compound; space group; system; functional; remark; result
Fe12CoGe3; Pm-3m; -; DFT (PBEsol); -; a 5.626 Å
monoclinic ordered Si₀.₅Ge₀.₅O₂; #5; -; rigid-ion Morse (force field); -; atomic volume 13 Å3/atom
L10 CuAu; #123; (101) facet, slab thickness = 15.5 Å; hybrid DFT (HSE06); doubtful: it includes the strain energy of another functional's geometry; γ_surf 1.0 J/m2
InGa5Te3Se3; Cm; sheet, 1 layer; r²SCAN+D3(BJ); doubtful; ionization potential 5.4 eV
rhombohedral Al₄CuIr₂; #166; (0001) facet, slab thickness = 13.3 Å; hybrid DFT (HSE06); -; theoretical Eg 0.0 eV
monoclinic Nb₁₁Hf; #12; neutral hafnium-on-niobium antisite defect (HfNb) (site 2 of 5), 36-atom simulation cell, Nb-rich chemical potentials; r²SCAN+SOC; doubtful: it includes the strain energy of another functional's geometry; E_form 0.0 eV
tetragonal IrSc₂O₆; #136; (001) facet, slab thickness = 18.7 Å; DFT (LDA); -; mean density of states in a window of roughly ±0.2 eV centred on EF 0.709 states/eV per atom
tetragonal ordered BaIn₂.₅Al₁.₅; #115; -; DFT (PBEsol); -; mean density of states in a window of roughly ±0.4 eV centred on EF 0.292 states/eV per atom